In3O6Sc [R32]
functional: DFT-PBE
energy difference ΔE with respect to the R3 ordered configuration: -0.583 meV/atom

ordered Ga1.5Al0.5O3 [R-3]
functional: GFN1-xTB (tight binding)
energy difference ΔE with respect to the R3 ordered configuration: 6.951 meV/atom

ordered ScIn0.5Ga0.5O3 [R32], R32 order with 0% unlike pairs
functional: SevenNet-0 (machine-learned potential)
energy difference ΔE with respect to the R3 ordered configuration: 0.083 meV/atom

ordered Al1.5Ga0.5O3 [R-3], R-3 order with 29% unlike pairs
functional: PBE+D3(BJ)
remark: doubtful: it includes the strain energy of another functional's geometry
energy difference ΔE with respect to the R3 ordered configuration: 1.742 meV/atom

Sc3GaO6 [R-3]
functional: DFT-r2SCAN
remark: doubtful: it includes the strain energy of another functional's geometry
energy difference ΔE with respect to the R3 ordered configuration: -4.165 meV/atom

ordered In0.5Ga0.5AlO3 [R32], R32 order with 0% unlike pairs
functional: PBEsol+D3(BJ)
remark: doubtful: it includes the strain energy of another functional's geometry
energy difference ΔE with respect to the R3 ordered configuration: 2.999 meV/atom

ScAl3O6 [R-3]
functional: DFT (LDA)
remark: doubtful: it includes the strain energy of another functional's geometry
energy difference ΔE with respect to the R3 ordered configuration: 13.76 meV/atom

BiInGa2O6 [R-3], R-3 order with 100% unlike pairs
functional: DFT (LDA)
remark: doubtful: it includes the strain energy of another functional's geometry
energy difference ΔE with respect to the R3 ordered configuration: 7.917 meV/atom

ordered In0.5Ga1.5O3 [R-3], R-3 order with 12% unlike pairs
functional: PBE+D3(BJ)
remark: doubtful: it includes the strain energy of another functional's geometry
energy difference ΔE with respect to the R3 ordered configuration: 3.734 meV/atom

Na2NbO6Sb [R-3], R-3 order with 0% unlike pairs
functional: vdW-DF
remark: doubtful: it includes the strain energy of another functional's geometry
energy difference ΔE with respect to the R3 ordered configuration: -47.55 meV/atom